When the aqueous conversion of [Bi(C2H3O2)(OH)(H2O)4]⁺ (pentagonal pyramidal, singlet, ligand bound by 1 carboxyl O) to [Bi(C2H3O2)(OH)(H2O)2]⁺ (square pyramidal, singlet, ligand bound by 2 carboxyl O) (balanced by liquid water; ligand, in any protonation state: acetate) is calculated with PBE0-D3(BJ)/SMD//B3LYP-D4 with no outer waters (remark: not checked against measurements), the ΔG° at 25 °C is -9.6 kJ/mol.
We ran ωB97M-V/SMD//B3LYP-D4 with no outer waters on the aqueous conversion of [Ru(SO4)(OH)(H2O)4]⁻ (octahedral, singlet, ligand bound by 1 sulfuryl O) to [Ru(SO4)(OH)(H2O)3]⁻ (octahedral, singlet, ligand bound by 2 sulfuryl O) (balanced by liquid water; ligand, in any protonation state: sulfate) (remark: not checked against measurements) and found that its ΔG° at 25 °C is 18.9 kJ/mol.
We ran ωB97M-V/SMD//B3LYP-D4 with 12 explicit outer waters and a learned potential's vibrations on the aqueous conversion of [Sn(C2H3N3)2(H2O)3]²⁺ (square pyramidal, singlet, ligand bound by 2 ring N, protonated at ring N ×2) to [Sn(C2H3N3)2(H2O)2]²⁺ (seesaw, singlet, ligand bound by 2 ring N, protonated at ring N ×2) (balanced by liquid water; ligand, in any protonation state: 1,2,4-triazole) (remark: not checked against measurements; unsure by about 10 kJ/mol) and found that its ΔG° at 25 °C is 18.0 kJ/mol.
When the aqueous conversion of [Pb(CH2N5)2(H2O)3] (roughly square pyramidal, singlet, ligand bound by 2 ring N) to [Pb(CH2N5)2(H2O)2] (seesaw, singlet, ligand bound by 2 ring N) (balanced by liquid water; ligand, in any protonation state: 5-aminotetrazolate) is calculated with r²SCAN-D4/SMD//B3LYP-D4 with no outer waters (remark: not checked against measurements), the ΔG° at 25 °C is -8.5 kJ/mol.
We ran PBE0-D3(BJ)/SMD//B3LYP-D4 with no outer waters on the aqueous conversion of [Ba(C2H7O7P2)(H2O)6]⁺ (dodecahedral, singlet, ligand bound by 2 phosphoryl O, protonated at alcohol O and phosphoryl O ×3) to [Ba(C2H7O7P2)(H2O)7]⁺ (capped square antiprismatic, singlet, ligand bound by 1 alcohol OH and 1 phosphoryl O, protonated at coordinated alcohol O and phosphoryl O ×3) (balanced by liquid water; ligand, in any protonation state: 1-hydroxyethane-1,1-diphosphonate) (remark: not checked against measurements) and found that its ΔG° at 25 °C is 21.3 kJ/mol.
When the aqueous conversion of [Sr(C4H4O6)(OH)(H2O)5]⁻ (distorted pentagonal bipyramidal, singlet, ligand bound by 1 carboxyl O, protonated at alcohol O ×2) to [Sr(C4H4O6)(OH)(H2O)3]⁻ (capped trigonal prismatic, singlet, ligand bound by 2 alcohol OH and 1 carboxyl O, protonated at coordinated alcohol O ×2) (balanced by liquid water; ligand, in any protonation state: L-tartrate) is calculated with LC-ωPBE-D3(BJ)/SMD//B3LYP-D4 with no outer waters (remark: not checked against measurements), the ΔG° at 25 °C is -7.0 kJ/mol.
We ran PBE0-D3(BJ)/SMD//B3LYP-D4 with no outer waters on the aqueous conversion of [Cu(C2H3O3)(H2O)] (distorted T-shaped, singlet, ligand bound by 1 alcohol OH and 1 carboxyl O, protonated at coordinated alcohol O) to [Cu(C2H3O3)(H2O)2] (T-shaped, singlet, ligand bound by 1 carboxyl O, protonated at alcohol O) (balanced by liquid water; ligand, in any protonation state: glycolate) (remark: not checked against measurements) and found that its ΔG° at 25 °C is -1.2 kJ/mol.
We ran ωB97M-V/SMD//B3LYP-D4 with no outer waters on the aqueous conversion of [CeF4(OH)(H2O)2]⁻ (pentagonal bipyramidal, singlet) to [CeF4(OH)(H2O)]⁻ (octahedral, singlet) (balanced by liquid water) (remark: not checked against measurements) and found that its ΔG° at 25 °C is -13.0 kJ/mol.
We ran PBE0-D3(BJ)/SMD//B3LYP-D4 with no outer waters on the aqueous conversion of [In(C3H4N2)3(H2O)3]³⁺ (octahedral, singlet, ligand bound by 3 ring N, protonated at ring N ×3) to [In(C3H4N2)3(H2O)4]³⁺ (pentagonal bipyramidal, singlet, ligand bound by 3 ring N, protonated at ring N ×3) (balanced by liquid water; ligand, in any protonation state: imidazole) (remark: not checked against measurements) and found that its ΔG° at 25 °C is 25.1 kJ/mol.
We ran ωB97M-V/SMD//B3LYP-D4 with 12 explicit outer waters and a learned potential's vibrations on the aqueous conversion of [WO2(C3H3O4)2(H2O)] (octahedral, singlet, ligand bound by 3 carboxyl O, protonated at carboxyl O ×2) to [WO2(C3H3O4)(C3H4O4)(OH)] (octahedral, singlet, ligand bound by 3 carboxyl O, protonated at carboxyl O ×3) (balanced by liquid water; ligand, in any protonation state: malonate) (remark: not checked against measurements; unsure by about 10 kJ/mol; a species often fell apart among outer waters) and found that its ΔG° at 25 °C is 10.0 kJ/mol.
When the aqueous conversion of [Sc(C6H4O2)2(H2O)2]⁻ (octahedral, singlet, ligand bound by 4 phenolic O) to [Sc(C6H4O2)2(H2O)3]⁻ (pentagonal bipyramidal, singlet, ligand bound by 4 phenolic O) (balanced by liquid water; ligand, in any protonation state: catecholate) is calculated with ωB97M-V/SMD//B3LYP-D4 with 12 explicit outer waters and a learned potential's vibrations (remark: not checked against measurements; unsure by about 10 kJ/mol), the ΔG° at 25 °C is 13.0 kJ/mol.
We ran ωB97M-V/SMD//B3LYP-D4 with no outer waters on the aqueous conversion of [Sn(C3H4N2)2(H2O)2]²⁺ (distorted seesaw, singlet, ligand bound by 2 ring N, protonated at ring N ×2) to [Sn(C3H4N2)2(H2O)]²⁺ (trigonal pyramidal, singlet, ligand bound by 2 ring N, protonated at ring N ×2) (balanced by liquid water; ligand, in any protonation state: imidazole) (remark: not checked against measurements) and found that its ΔG° at 25 °C is 5.4 kJ/mol.